We ran DFT (r2SCAN) on a (100)-oriented tetragonal Ba$_2$Au surface (I4/mcm) (7.8 Å film) and found that its average nearest-neighbor distance ⟨d$_{NN}$⟩ is 3.210 angstrom, its slab thickness d between the centres of the outermost atoms is 6.929 angstrom and its closest atom–atom distance is 3.191 angstrom. When orthorhombic SrBiAs (Cmcm) is calculated with r2SCAN+rVV10 (remark: doubtful), the electronic density of states near the Fermi level (within about 0.4 eV) is 0.329 states/eV per atom.